First-principles data

formula; symmetry; system; method; remark; result
Zn3S2Se; P3m1, trigonal; -4.5% (0001) biaxial strain, out-of-plane dimension fixed; Stillinger-Weber (force field); -; "ΔE vs. the undeformed cell 67.74 meV/atom; average of the two in-plane principal stresses (tension taken as positive) -15.12 GPa"
Mg6SnAs; Amm2, orthorhombic; -; rSCAN; doubtful: it includes the strain energy of another functional's geometry; E_form -0.13 eV atom⁻¹
BaCuMnF7; C2/c, monoclinic; -; PBE+U; -; E_form -2.97 eV atom⁻¹
Pr2NiTiO6; Fm-3m, cubic; at 12 GPa; DFT (r2SCAN); -; total magnetic moment per atom 0.60 μB/atom
WReSe4; P-6m2; -; DFT-PBE; -; "average DOS within approximately ±0.2 eV of the Fermi level 0.531 states/eV per atom; electron spin polarization in an energy window around EF 28.11 %; maximum atom-resolved spin moment 0.535 μB"
Ba2BiTaO6; P4/mmm, tetragonal; -; DFT-PBE; -; "mass density 7.765 g/cm^3; average distance from each atom to its closest neighbor 2.269 Å; lattice parameter a 4.323 Å; c lattice constant 8.705 Å; average of the 12 shortest interatomic distances from the Ba site 3.068 Å"
PbFe2ZrO6; R3, rhombohedral; -; DFT-PBE; -; total magnetic moment per atom 0.00 μB/atom
ordered PbS0.2Se0.4Te0.4; Imm2, orthorhombic; -; DFT-PBEsol; -; volume per atom 29.9 Å^3/atom
Bi3SbTe6; -; freestanding sheet; SCAN; -; electron affinity 4.53 eV
ScGaAl2O6; R3, rhombohedral; -; DFT-PBE; without LO-TO splitting; maximum zone-center phonon frequency (no LO-TO splitting) 668 cm^-1
Y2Sc3N5; C2/m, monoclinic; -0.75% isotropic strain within the (001) plane; MACE-MPA-0+D3(BJ) (machine-learned potential); -; volume per atom 12.5 Å^3/atom
WMo3O8; P-6m2; -; rev-vdW-DF2; -; volume per atom 11.5 Å^3/atom
InAuP2; P-4m2; -; DFT-PBE; -; "average DOS within approximately ±0.2 eV of the Fermi level 0.230 states/eV per atom; mean Fermi speed 6.100 10⁵ m/s"
PbCd2SSe2; P-3m1, trigonal; +2.4% isotropic strain within the (0001) plane; DFT-PBE; without LO-TO splitting; maximum zone-center phonon frequency (no LO-TO splitting) 190 cm^-1
Fe6PtCu; P4/mmm, tetragonal; -; PET-OMat-S (machine-learned potential); -; lowest zone-centre optic mode frequency (negative when imaginary) 107.8 cm^-1
Al5As4Sb; R3m; on the lattice of Ga5As4Sb; DFT-PBE; -; me* 0.10 m₀